DFT results

At the SevenNet-0 (machine-learned potential) level, Au3V (space group No. 194) shows an atomic volume of 17.3 Å³/atom.

According to GW (G₀W₀@HSE06), α-Sb2Te3 (under +2.4% shear between [11-20] and [1-100]) has a calculated direct band gap of 0.314 eV.